Simulation summary

NiPbF6 (space group R-3), Sn-on-Pb substitution (SnPb), substitution level 1/4
functional: PBEsol+DMFT
maximum long-time d-shell magnetic moment in the paramagnetic phase: 1.914 μ_B
max. instantaneous d moment: 1.937 μ_B

Tl2VCl6 (space group Fm-3m)
functional: PBEsol+DMFT
maximum long-time d-shell magnetic moment in the paramagnetic phase: 1.069 μ_B
max. instantaneous d moment: 1.679 μ_B

Ba2VS4 (space group P21/m), neutral missing Ba atom (Va_Ba) (11-fold site), 28-atom host supercell
functional: PBEsol+DMFT
maximum long-time d-shell magnetic moment in the paramagnetic phase: 1.025 μ_B
max. instantaneous d moment: 1.851 μ_B

Mn5NiS8 (space group I-4m2)
functional: PBEsol+DMFT
maximum long-time d-shell magnetic moment in the paramagnetic phase: 3.650 μ_B
max. instantaneous d moment: 3.815 μ_B

CrFeAs (space group P-62m), W-on-Cr substitution (WCr), substitution level 1/9
functional: PBEsol+DMFT
remark: not the ground state
maximum long-time d-shell magnetic moment in the paramagnetic phase: 2.470 μ_B
max. instantaneous d moment: 2.994 μ_B

Rh4Co5 (space group I4/mmm), Fe-on-Co substitution (FeCo) (next to 8 Co and 4 Rh), substitution level 1/15
functional: PBEsol+DMFT
maximum long-time d-shell magnetic moment in the paramagnetic phase: 2.193 μ_B
max. instantaneous d moment: 2.608 μ_B

Heusler MnCo2Ge
functional: PBEsol+DMFT
maximum long-time d-shell magnetic moment in the paramagnetic phase: 3.365 μ_B
max. instantaneous d moment: 3.551 μ_B

SrNiF4(010) surface (space group Cmc21), 14.3 Å thick
functional: PBEsol+DMFT
remark: not the ground state
maximum long-time d-shell magnetic moment in the paramagnetic phase: 1.931 μ_B
max. instantaneous d moment: 1.949 μ_B